Calculated properties

CrRh (Pmma) / r²SCAN / longest Cr bond length in the first coordination shell 2.732 Å
CaMn2As2 (P-3m1), +1% biaxial strain in the (0001) plane / LDA (remark: not the ground state) / net magnetization 1.7 μ_B/atom
NbO-type WN, +2% (001) biaxial strain / r²SCAN / crystallographic density Dx 13.83 g/cm³ / ⟨dNN⟩ 2.055 Å / minimum distance from W to its nearest neighbors 2.037 Å / longest W bond length in the first coordination shell 2.091 Å / lattice strain Δd/d0 of the (001) planes -0.644 % [measured: unstrained WN (phase not stated): density 15940 kg/m³]
LaTi2Ge4 (I4/mmm) / PET-OMat-S (machine-learned potential) / enthalpy of formation -0.5 eV per atom